Calculated properties

Within r2SCAN molecular dynamics, the recoil ejection of MoO from the surface of monolayer of MoS2, then modified (S replaced by O: 0.7 per nm²) (kick along the outward normal to the group MoO as a whole with ligands that it shared with its neighbours, which has 5 Mo-S and 2 O-Mo bonds to the surface and whose Mo lies 1.63 Å below the highest atom, 1.40 nm² cell at 0 K, one trajectory after a recoil of 19.47 eV) is found to have a max. MoO restoring force of 14.45 eV/Å, a height gain of the MoO at peak restoring force of 0.690 angstrom, a polar ejection angle θ of MoO at the moment of escape of 42 °, a translational kinetic energy of MoO parallel to the surface at the moment of escape of 0.53 eV, a kinetic energy of MoO in its center-of-mass frame as it clears the surface of 0.16 eV and a slab kinetic energy as MoO clears the surface of 3.05 eV.